Calculations on the etch step (*O)4Si + HF(g) + H2O(g) → (*O)3SiF + *OH + H2O(g) (HF breaking the Si-O back bond, with H2O as the proton's relay) on bare α-quartz SiO2(0001), closed by siloxane bridges (in-plane cell area of 1.44 nm²) with HSE06-D3(BJ)//r2SCAN+rVV10 with a CCSD(T) cluster correction (remark: not checked against measurements) yield a pre-reaction coadsorption energy of the two molecules (negative values indicate binding) of -0.70 eV.

With HSE06-D3(BJ)//r2SCAN+rVV10, we obtain for the etch step (*Si)GeHCl2 + HF(g) + H2O(g) → *SiH + GeHCl2F(g) + H2O(g) (HF breaking the last Ge-Si back bond, with H2O as the proton's relay) on H-covered Si(111) with one adatom bound to each topmost Si (in-plane cell area of 1.15 nm²) (remark: not checked against measurements) a pre-reaction coadsorption energy of the two molecules (negative values indicate binding) of -0.79 eV, a reaction energy from separated reactants to separated products of 0.36 eV, an energy of the adsorbed products relative to the separated reactants of -0.22 eV and a desorption energy E_des of both gas-phase products of 0.57 eV.

Calculations on the etch step (*N)2(*NH)Si(CH3) + HF(g) + H2O(g) → (*N)2(*NH)SiF + CH4(g) + H2O(g) (HF replacing CH3, with H2O as the proton's relay) on (0001) face of beta-Si3N4 carrying 6.0 NH2 and 6.0 NH groups per square nanometer (in-plane cell area of 1.50 nm²) with HSE06-D3(BJ)//r2SCAN+rVV10 (remark: not checked against measurements) yield a pre-reaction coadsorption energy of the two molecules (negative values indicate binding) of -1.24 eV, a reaction energy from separated reactants to separated products of -1.67 eV, an energy of the adsorbed products relative to the separated reactants of -2.11 eV and a desorption energy E_des of both gas-phase products of 0.44 eV.

With HSE06-D3(BJ)//r2SCAN+rVV10 with a CCSD(T) cluster correction, we obtain for the etch step (*Ge)(*GeH)2GeH + HF(g) + H2O(g) → (*Ge)(*GeH)2GeF + H2(g) + H2O(g) (HF replacing H, with H2O as the proton's relay) on H-covered Ge(110) with one adatom bound to each topmost Ge (in-plane cell area of 1.36 nm²) (remark: not checked against measurements) a pre-reaction coadsorption energy of the two molecules (negative values indicate binding) of -0.58 eV, a reaction energy from separated reactants to separated products of -0.25 eV, an energy of the adsorbed products relative to the separated reactants of -0.58 eV and a desorption energy E_des of both gas-phase products of 0.34 eV.